Al7 Ga1 N8 in Fmm2, neutral Ga on the Al site (site 3 of 4), 64-atom simulation cell, with respect to the elemental phases by PET-OMat-S (machine-learned potential) -> E_f 2.32 eV
Au3 In2 Pt1 in C2/m, (100)-oriented surface, d_slab = 19.0 Å by OFR2 -> electronic DOS in a window of about ±0.2 eV centered on the Fermi energy 0.315 states/eV per atom
As2 Cd1 in I4₁22, Pb dopant on an As site, 1 of 16 replaced by DFT-LDA (remark: doubtful: it includes the strain energy of another functional's geometry) -> substitution energy 1.20 eV
La2YO3 in P-3m1, neutral La vacancy, 24-atom cell by r2SCAN meta-GGA -> mean radial shift ⟨Δr⟩ of the defect's first neighbours (negative if inward) 0.054 Å, largest host-atom relaxation distance 0.085 Å
Al2 Ni1 Tb1 in Cmcm, (001)-oriented surface, d_slab = 6.8 Å by DFT (PBEsol) -> work function Φ 3.90 eV
In2 Mg1 Se4 in P4̄2m, neutral Mg monovacancy, supercell of 28 atoms by DFT (PBEsol) -> net μ_spin per cell 2 μB, highest spin moment of any atom 0.330 μB
Al1 Ir1 Mg1 Rh1 in F4̄3m, (110)-oriented surface, d_slab = 10.7 Å by r2SCAN+SOC -> work function Φ 4.50 eV
CuMoO₄-III, Co dopant on a Mo site, 1 of 4 replaced by r2SCAN+rVV10 (remark: not the ground state; doubtful: the run may have ended in a false, metastable or unconverged electronic or spin state) -> net μ_spin per cell 7 μB, highest spin moment of any atom 1.272 μB